First-principles data

gaseous Co(acac)3 (name: tris(acetylacetonato)cobalt) was studied in binary-encounter-Bethe (BEB) theory on G0W0 levels//ωB97X-D3(BJ) (remark: not checked against measurements), where its total electron-impact ionization cross section at 70 eV equals 52.3 Å², its total electron-impact ionization cross section at 100 eV equals 52.1 Å², its total electron-impact ionization cross section at 200 eV equals 43.1 Å², its total electron-impact ionization cross section at 500 eV equals 26.2 Å² and its total electron-impact ionization cross section at 1000 eV equals 16.2 Å².

C on O's site next to S on O's site in monoclinic HfO2 [P21/c] (charge -1, spin 1/2, on the O site with 4 Hf at a mean 2.20 Å and the O site with 3 Hf at a mean 2.08 Å, about C1 symmetry, nucleus: Hf with 5 O at 2.04 to 2.35 Å, 1 C at 2.17 Å and 1 S at 2.54 Å, 2.17 Å from the atom with the most spin) was studied in r2SCAN on HSE06 geometries (remark: this charge is never the stable one; the isotropic part lacks core polarization), where its isotropic ¹⁷⁷Hf hyperfine coupling a equals -16.0 MHz and its axial ¹⁷⁷Hf hyperfine coupling b (A∥ = a + 2b) equals 1.43 MHz.

Within ωB97M-V/C-PCM//B3LYP-D4, H3PO4 attack in water on the Si-O bond of SiF-O at a corner of the otherwise H-terminated prism Si6O9, on its inter-triangle edge (cluster model of SiO2) (plus 3 explicit H2O, etchant conc. 1 M, proceeding associatively) (remark: this method missed its lab check; the vibrations don't confirm a saddle) is found to have a Gibbs energy of the fourth transition state relative to the separated reactants (Si-O breaks, 25 °C) of 65.2 kJ/mol.

Within HSE, magnesium-site boron complexed with an oxygen-site vacancy (BMg–VO) in MgO (charge 0, spin 1/2, about Cs symmetry, nucleus: O with 6 Mg at 2.05 to 2.12 Å, 4.18 Å from the atom with the most spin, mean of 2 alike) is found to have a net p spin on the atom (in its PAW sphere) of 0.010 electrons.

Within HSE, P on Si's site next to S on O's site in alpha-quartz SiO2 [P3221] (charge 0, spin 1/2, about C1 symmetry, nucleus: Si with 4 O at 1.61 to 1.63 Å, 3.09 Å from the atom with the most spin) (remark: this charge is never the stable one; the isotropic part lacks core polarization) is found to have a principal ²⁹Si hyperfine value (smallest in size) of -15.7 MHz, a principal ²⁹Si hyperfine value (middle in size) of -15.8 MHz and a principal ²⁹Si hyperfine value (largest in size) of -18.8 MHz.

An F atom (bonded to S, and to Zr of the surface) of intact adsorbed SF6 on monoclinic ZrO2(-111) hydroxylated to 4.5 bridged OH groups/nm² (adsorbate coverage of 0.75 per nm²) was studied in r2SCAN on r2SCAN+rVV10 geometries, where its Bader charge of F (ground state) equals -0.69 e.

the reaction Mo(CH2CHCHCH2)3* → Mo(CH2CHCHCH2)2(CH2CHCCH2)* + H* on Mo(110) precovered with 9.1 CO per nm² (1.75 nm² cell) was studied in harmonic transition-state theory on rev-vdW-DF2 (remark: this method missed its lab check on clean surfaces' barriers; any barrier to entering the layer is left out; may be too fast, as any rise to the separated fragments isn't counted), where its log10 of the reaction probability per collision from the gas (300 °C, if the layer doesn't block it) equals -4.0.

Within ωB97X-D3(BJ), the transition state of the gas-phase protolysis NbCp(CO)4 + HCl → NbCl(CO)4 + CpH (S = 0 pathway) is found to have a H-C distance (forming bond) of 1.22 Å and a H-C Mayer bond order (forming bond) of 0.63.

N on O's site next to a vacancy of O in hexagonal La2O3 [P-3m1] (charge 0, spin 1/2, on the O site with 6 La at a mean 2.73 Å and the O site with 4 La at a mean 2.39 Å, about Cs symmetry, nucleus: N with 4 La at 2.33 to 2.41 Å, part of the defect, 4.62 Å from the atom with the most spin) was studied in PBEsol on HSE06 geometries, where its isotropic ¹⁴N hyperfine coupling a equals 0.56 MHz, its axial ¹⁴N hyperfine coupling b (A∥ = a + 2b) equals 0.15 MHz, its quadrupole coupling eQVzz/h of ¹⁴N equals 0.77 MHz and its net spin on the atom (in its Voronoi cell) equals 0.023 electrons.

the reaction Ru(dmbd)(CO)3* → Ru(dmbd)(CO)2* + CO* on Al/Ru-terminated RuAl(110) (dmbd: 2,3-dimethylbutadiene) was studied in rev-vdW-DF2, where its Ru-C distance in the transition state (breaking bond) equals 2.44 Å, its magnitude of the transition state's imaginary frequency (rigid slab) equals 154 cm-1, its net Bader charge on the adsorbate in the transition state equals -1.95 e and its zero-point correction to the forward barrier equals -0.02 eV.

Within ωB97M-V/C-PCM//B3LYP-D4, Si–N bond cleavage in Si(NH2)2(OH)-NHSiH3 (silicon nitride cluster model) via acid hydrolysis with aqueous H3O⁺ (plus 4 explicit H2O, etchant conc. 1 M, proceeding associatively) (remark: this method missed its lab check; probably overstates the barrier, as another protonated group would leave first; ωB97M-V's Si-N barriers are far below those from measured etch rates) is found to have a Gibbs energy barrier at 25 °C (largest rise from the reactants or any minimum reached first) of 63.4 kJ/mol and a log10 of the Eyring rate per bond in s⁻¹ (25 °C, 1 mol/L of etchant) of 1.7.

CH3C/Ir(100) (lateral cell area: 1.19 nm²) was studied in RPBE//rev-vdW-DF2 (remark: a forced packing, past saturation), where its mean formation energy per adsorbate (10.9 per nm², against CH4(g) and H2(g)) equals 2.56 eV.

An O atom (bonded to 3 In and 1 Ga; 2.96 Å from the defect) at interstitial H (charge -1; as a hydroxyl; nearest metals Ga at 2.5 Å, Ga at 2.5 Å, Ga at 2.5 Å, Ga at 2.6 Å and In at 2.8 Å) in amorphous indium gallium oxide with an atomic In:Ga ratio of 1:2 was studied in r²SCAN (remark: such values missed their lab check; a learned potential made the glass; metals trap two of the electrons, and in HSE06 such forms are almost never as stable as charge +1; includes a lasting rearrangement of the glass), where its quadrupole coupling C_Q of ¹⁷O equals -4.00 MHz and its field-gradient asymmetry η equals 0.22.

An O atom (bonded to 3 In and 1 Ga; 2.84 Å from the defect) at interstitial H (charge -1; as H on metal; nearest metals Zn at 1.8 Å, In at 1.8 Å, Zn at 3.2 Å, Ga at 3.4 Å and Ga at 3.7 Å) in amorphous In-Ga-Zn-O (In:Ga:Zn = 4:1:1) was studied in HSE06 on r2SCAN geometries (remark: such values missed their lab check; a learned potential made the glass; usually not the lowest form at this charge; includes a lasting rearrangement of the glass; the sign means little, as η is near 1), where its quadrupole coupling C_Q of ¹⁷O equals 2.95 MHz.

Within r²SCAN, oxygen-site carbon complexed with an oxygen-site vacancy (CO–VO) in beta-Ga2O3 [C2/m] (on O bonded to 3 Ga at 1.91 Å on average and O bonded to 4 Ga at 2.01 Å on average, magnetization 0 μB per cell at charge +2 and 1 μB per cell at charge +1, not the lowest-energy form at charge +2) (remark: one charge is never the lowest (negative U); the host also self-traps holes; such energies were too low in their lab check) is found to have a vertical emission energy if radiative (hole capture at charge +1) of 0.08 eV and a vertical photoionization energy (hole release from charge +2) of 1.76 eV.

Ta at the coincidence-site interface joining Cu(001) to TiN(001) (1 solute per 0.83 nm², 13:9 surface unit cell match, twist angle 33.7°, TiN strain 1.5% and 1.5%) was studied in GGA-PBEsol (remark: the same calculation in r2SCAN missed its lab check; an idealized interface, with no sites tried inside the TiN), where its Rice-Wang change in the work of separation per solute atom (negative if embrittling) (solute on the Cu fracture surface) equals 1.73 eV.

The etch reaction SnF4(s) + 3 Hdmae(g) → SnF(dmae)3(g) + 3 HF(g) (dmae = 2-dimethylaminoethoxide) of bulk SnF4 crystal [I4/mmm] was studied in ωB97M-V//r2SCAN+rVV10 (remark: only r2SCAN+rVV10 has a lab check's verdict), where its overall reaction energy per atom removed equals 1.14 eV.

Within r2SCAN ΔSCF, phosphorus-site carbon complexed with phosphorus-site selenium (CP–SeP) in InP (charge 0, atom: C with 4 In at 2.20 to 2.24 Å, part of the defect) (remark: such values missed their lab check; one k-point can split like atoms by about 0.3 eV) is found to have a core-level C 1s binding-energy shift (relative to C on P's site at charge -1) of 0.30 eV, an initial-state part of the C 1s shift (relative to C on P's site at charge -1) of 0.29 eV and a final-state (screening) part of the C 1s shift (relative to C on P's site at charge -1) of 0.01 eV.

Within PBEsol on HSE06 geometries, Tc on Si's site in β-Si3N4 [P63/m] (charge +1, spin 1, about Cs symmetry, nucleus: Tc with 4 N at 1.83 to 1.92 Å, part of the defect and with the most spin) is found to have a net spin on the atom (in its Voronoi cell) of 1.241 electrons.

Within r2SCAN+rVV10//rev-vdW-DF2, SiH2Cl2 adsorbed on Si-terminated CoSi2(111) precovered with 0.7 iPr-dad per nm² (1.49 nm² cell, iPr-dad: 1,4-diisopropyl-1,4-diazabutadiene) (remark: the same calculation in rev-vdW-DF2 missed its lab check on clean surfaces; the clean surface's cell may differ in width) is found to have a change in adsorption energy from the clean surface (positive if weaker) of -0.08 eV.

an intermediate of the gas-phase oxidative addition Ru(chd)(CO)2 + PH3 → RuH(PH2)(chd)(CO)2 (singlet, with both the old and the new bonds; chd: 1,3-cyclohexadiene) was studied in ωB97X-D3(BJ), where its P-H distance (bond that the reaction breaks) equals 1.57 Å, its P-H Mayer bond order (bond that the reaction breaks) equals 0.62, its Ru-P distance (bond that the reaction forms) equals 2.53 Å, its Ru-P Mayer bond order (bond that the reaction forms) equals 0.51, its Ru-H distance (bond that the reaction forms) equals 1.76 Å and its Ru-H Mayer bond order (bond that the reaction forms) equals 0.32.

the gas-phase ion-pair formation e⁻ + Cu(nacnac)(NCMe) → Cu(NCMe)⁻ (as loosely held pieces) + nacnac⁺ (rearranged) + e⁻ (NCMe: acetonitrile, nacnac: N,N'-dimethyl-2,4-pentanediiminato) was studied in PBE0-D3(BJ)//ωB97X-D3(BJ) (remark: not checked against measurements), where its thermochemical threshold energy at 0 K equals 7.15 eV.

Within HSE06 on r2SCAN geometries, an O atom (bonded to 2 In and 2 Zn; 3.19 Å from the defect) at an O vacancy (charge +2; the missing O was bonded to 4 Zn; nearest metals Zn at 1.8 Å, Zn at 1.9 Å, Zn at 2.0 Å, Zn at 2.1 Å and Zn at 3.0 Å) in amorphous indium zinc oxide with an atomic In:Zn ratio of 1:3 (remark: such values missed their lab check; a learned potential made the glass) is found to have a quadrupole coupling C_Q of ¹⁷O of 2.20 MHz.

Within ωB97M-V/SMD//B3LYP-D4, the aqueous oxidation of the Si-Si bond of Si(OH)3-SiH2PH2 (a cluster model of phosphorus-doped silicon) by HO2⁻ (3 more waters included explicitly, 1 mol dm⁻³ etchant, oxidation proceeds stepwise) (remark: this method missed its lab check; the change with temperature is unreliable) is found to have a Gibbs energy barrier at 80 °C (largest rise from the reactants or any minimum reached first) of 44.1 kJ/mol and a log10 of the Eyring rate per bond in s⁻¹ (80 °C, 1 mol/L of etchant) of 6.3.

A C atom (in C6H18HfN3; bonded to 3 H and N; one of 6 alike) of the adsorbed product of the step C-H* + Hf(NMe2)4 → C-Hf(NMe2)3* + HNMe2 on diamond(111):H with one H bonded to every top-layer C (adsorbate coverage of 1.14 per nm²) was studied in PBEsol ΔSCF on r2SCAN+rVV10 geometries (remark: its lab check passed, but had no case like this; the product may have lower forms), where its core-level C 1s binding energy (from the vacuum level of the adsorbate-free surface, calibrated to one measured line) equals 290.28 eV and its core-level C 1s binding-energy shift (relative to the substrate's own line) equals 1.91 eV.

Within harmonic transition-state theory on optB88-vdW//rev-vdW-DF2, the reaction Ru(dmbd)(CO)3* → Ru(CO)3* + dmbd* on Ru(10-15) precovered with 1.2 dmbd per nm² (1.69 nm² cell, dmbd: 2,3-dimethylbutadiene) (remark: the same calculation in rev-vdW-DF2 missed its lab check on clean surfaces' barriers; an adsorbed state may be short-lived; may be too fast, as any rise to the separated fragments isn't counted) is found to have a log10 of the forward rate constant in s⁻¹ (200 °C) of 8.3, a log10 of the forward rate constant in s⁻¹ (300 °C) of 9.0 and a log10 of the forward rate constant in s⁻¹ (400 °C) of 9.5.

Within HSE06 (partly with r2SCAN force constants) + T-matrix and Boltzmann transport, a manganese-for-carbon substitution in 4H-SiC [P6₃mc, hexagonal] (4H, C(k) site, q = +1, 2 unpaired electrons, off-center Mn resembling an interstitial-vacancy pair, phonon-carrier scattering neglected, defect concentration 1×10²⁰ cm⁻³) (remark: the same calculation in r2SCAN missed its lab check on dopants that give free carriers; the defect's scattering is probably a little low; leaves out scattering by the defect's spin or reorientation; from a small supercell, whose images affect the defect strongly) is found to have a mean phonon-defect scattering rate (2 THz) of 0.71 ns⁻¹, a mean phonon-defect scattering rate (3 THz) of 5.5 ns⁻¹, a mean phonon-defect scattering rate (4 THz) of 59 ns⁻¹, a mean phonon-defect scattering rate (6 THz) of 180 ns⁻¹, a mean phonon-defect scattering rate (8 THz) of 200 ns⁻¹ and a mean phonon-defect scattering rate (12 THz) of 150 ns⁻¹.

Within ωB97X-D3(BJ), the gas-phase reaction AlF2I + HI → AlFI2 + HF is found to have an activation entropy at 298 K and 1 bar (from separated reactants, singlet path) of -140.9 J/(mol K) and a zero-point contribution to the activation enthalpy (from separated reactants, singlet path) of 0.1 kJ/mol.

Within PBEsol ΔSCF on r2SCAN+rVV10 geometries, a Si atom (in C6H14NSi; bonded to N, and to 4 Ta of the surface) of reacted SiH3(NiPr2) (split into C6H14NSi (on Ta) and 3 × H (on Ta)) on clean Ta(110) surface (adsorbate coverage of 0.81 per nm²) (remark: not checked against measurements; other products may be lower) is found to have a core-level Si 2p3/2 binding-energy shift (relative to Si bonded to 3 H and N in gaseous SiH3(NiPr2), after adding the adsorbate-free surface's work function) of -2.75 eV.

Within HSE06 ΔSCF on r2SCAN+rVV10 geometries, a C atom (in C6H18N3Sn; bonded to 3 H and N; one of 6 alike) of the adsorbed product of the step O-H* + Sn(NMe2)4 → O-Sn(NMe2)3* + HNMe2 on (2×1)-reconstructed Ge(100) surface with one Ge–OH and one Ge–H per dimer, all Ge–OH on the same side of the row (adsorbate coverage of 0.78 per nm²) (remark: its lab check passed, but had no case like this; the product may have lower forms) is found to have a core-level C 1s binding energy (from the vacuum level of the adsorbate-free surface, calibrated to one measured line) of 290.33 eV.

Titanium diffusing by the vacancy mechanism in V2AlC [P63/mmc] (occupying the Al lattice site, associated with a missing Al atom) was studied in optB86b-vdW on r2SCAN geometries (remark: not checked against measurements; activation energies built on it missed their lab check), where its migration barrier (within the (001) plane) equals 1.01 eV and its top of the highest hop in which the guest moves (above the lowest guest-vacancy pair) equals 1.01 eV.

a (0001)-cut slab of B4 (wurtzite, P63mc) ZnO with 6 cationic layers and vacuum on both sides (3 each of F⁻ and H⁺ adsorbed on the positive and negative surfaces, respectively, per 2×2 cell of 36 Å²) was studied in r2SCAN+rVV10 (remark: not checked against measurements; unsure, as the film's gap is nearly or fully closed in r2SCAN+rVV10; includes the effect of the field from its faces' net charge), where its excess energy per surface area (mean of both faces, relative to the crystal and free HF at 0 K) equals 0.697 J/m² and its energy relative to the bulk wurtzite (P63mc) phase and free HF at 0 K equals 131.1 meV per cation.